First-principles data

* amorphous TiSi2O6, reaction Si-O + NH3 → Si-NH2 + H-O of one molecule with one Si-O bond, at one 1.66 Å bond picked for a low transition state, with the attacked Si bonded to 4 O, and the leaving O to 1 Si and 1 Ti at an angle of 142° to the bond: r²SCAN on r²SCAN+rVV10 geometries (remark: not checked against measurements; a learned potential made the glass; other bonds change too; the search is unsure in glasses with a metal; counted from a lower form of the glass) initial-state energy (molecule next to the bond) referenced to the free gas and the bare glass 0.09 eV
* In-Zn-O in the amorphous phase (In:Zn at. ratio 1:2), O atom (bonded to 1 In and 3 Zn; 2.79 Å from the defect) at an O vacancy holding two H (charge 0; as two H on metals; the missing O was bonded to 2 In and 1 Zn; nearest metals Zn at 1.8 Å, In at 1.9 Å, In at 2.4 Å, In at 3.1 Å and Zn at 3.6 Å): HSE06 on r²SCAN geometries (remark: such values missed their lab check; a learned potential made the glass) C_Q(¹⁷O) -3.05 MHz